DFT results

r2SCAN+rVV10 gives monoclinic Tl6Cs11Cl29 [C2/m] a band centre from the valence band top (filled shells, Cl 3p) of -1.05 eV. r2SCAN+rVV10 predicts that K2ZrI2Cl4 [I4/mmm] has a band centre from the valence band top (filled shells, Cl 3p) of -2.10 eV. r2SCAN+rVV10 predicts that rhombohedral PbCs4Cl6 [R-3c] has a band centre from the valence band top (filled shells, Cl 3p) of -1.42 eV. r2SCAN+rVV10 predicts that monoclinic Sn3Cs2Se7 [C2/c] has a band centre from the valence band top (filled shells, Se 4p) of -1.58 eV. r²SCAN gives tetragonal TaMnCu6S8 [P-4m2] a band centre from the valence band top (filled shells, S 3p) of -3.75 eV. r2SCAN+rVV10 gives orthorhombic Ga2Ba5Se8 [Cmce] a band centre from the valence band top (filled shells, Se 4p) of -1.55 eV. r²SCAN gives monoclinic VTaBa2S6 [C2/m] a band centre from the valence band top (filled shells, S 3p) of -2.74 eV. r2SCAN+rVV10 gives monoclinic PaLi2Cs2S4 [C2/m] a band centre from the valence band top (filled shells, S 3p) of -3.28 eV.